DFT results

[HSE06+SOC] monoclinic CdCu₂SeSnTe₃ [Cm, no. 8], electrons in the conduction band: highest power factor over relaxation time (300 K) = 2.8 ×10¹⁰ W/(m K² s), highest power factor over relaxation time (600 K) = 8.9 ×10¹⁰ W/(m K² s), highest power factor over relaxation time (900 K) = 17 ×10¹⁰ W/(m K² s)
[r²SCAN+SOC] ZnPtF6 [R-3], holes (remark: The holes are so heavy that they may hop rather than move in bands, which the calculation assumes): highest power factor over relaxation time (300 K) = 9.7 ×10¹⁰ W/(m K² s), highest power factor over relaxation time (600 K) = 6.3 ×10¹⁰ W/(m K² s), highest power factor over relaxation time (900 K) = 4.6 ×10¹⁰ W/(m K² s)
[r²SCAN+SOC] Sc2MoO6 [P42/mnm], holes: highest power factor over relaxation time (300 K) = 6.2 ×10¹⁰ W/(m K² s), highest power factor over relaxation time (600 K) = 16 ×10¹⁰ W/(m K² s), highest power factor over relaxation time (900 K) = 25 ×10¹⁰ W/(m K² s)
[r²SCAN+SOC] rhombohedral F₃MoNa₃O₃ [R3, no. 146], p-type transport (remark: The holes are so heavy that they may hop rather than move in bands, which the calculation assumes): highest power factor over relaxation time (300 K) = 8.9 ×10¹⁰ W/(m K² s), highest power factor over relaxation time (600 K) = 6.9 ×10¹⁰ W/(m K² s), highest power factor over relaxation time (900 K) = 5.4 ×10¹⁰ W/(m K² s)
[HSE06+SOC] rhombohedral In₃S₈TiY₃ [R-3m, no. 166], electrons in the conduction band: highest power factor over relaxation time (300 K) = 4.2 ×10¹⁰ W/(m K² s), highest power factor over relaxation time (600 K) = 12 ×10¹⁰ W/(m K² s), highest power factor over relaxation time (900 K) = 21 ×10¹⁰ W/(m K² s)
[r²SCAN+SOC] monoclinic BiSe₃Te [P2₁/m, no. 11], p-type transport (remark: The undoped crystal's own electrons and holes change the coefficient by 10 μV/K or more up to 10²¹ per cm³ at 300 K, up to 10²¹ at 600 K and up to 10²¹ at 900 K, and the second set's often at heavier doping and lower temperature too. Those values, of which some even have their sign reversed, hang on the overlap, and on giving electrons and holes the same relaxation time. r2SCAN can close a real gap. HSE06 gives these bands no gap): highest power factor over relaxation time (300 K) = 0.20 ×10¹⁰ W/(m K² s), highest power factor over relaxation time (600 K) = 0.00049 ×10¹⁰ W/(m K² s)
[HSE06+SOC] RuSi2 [Cmce], holes: highest power factor over relaxation time (with a coefficient of at least 100 microvolt per K, 300 K) = 1.7 ×10¹⁰ W/(m K² s)
[HSE06+SOC] cubic Al₄As₃Sb [P-43m, no. 215], electrons in the conduction band: highest power factor over relaxation time (with a coefficient of at least 100 microvolt per K, 900 K) = 9.0 ×10¹⁰ W/(m K² s)
[r²SCAN+SOC] Ca3ZnO4 [P4/mmm], holes: highest power factor over relaxation time (300 K) = 41 ×10¹⁰ W/(m K² s), highest power factor over relaxation time (600 K) = 67 ×10¹⁰ W/(m K² s), highest power factor over relaxation time (900 K) = 77 ×10¹⁰ W/(m K² s)
[r²SCAN+SOC] rhombohedral calcium cyanate [R3c, no. 161], electrons in the conduction band: highest power factor over relaxation time (300 K) = 17 ×10¹⁰ W/(m K² s), highest power factor over relaxation time (600 K) = 17 ×10¹⁰ W/(m K² s), highest power factor over relaxation time (900 K) = 19 ×10¹⁰ W/(m K² s)
[r²SCAN+SOC] NdScO3 [Pnma], electrons: highest power factor over relaxation time (300 K) = 16 ×10¹⁰ W/(m K² s), highest power factor over relaxation time (600 K) = 39 ×10¹⁰ W/(m K² s), highest power factor over relaxation time (900 K) = 48 ×10¹⁰ W/(m K² s)
[HSE06+SOC] zinc-blende AlAs [F-43m], electrons: highest power factor over relaxation time (with a coefficient of at least 100 microvolt per K, 900 K) = 45 ×10¹⁰ W/(m K² s)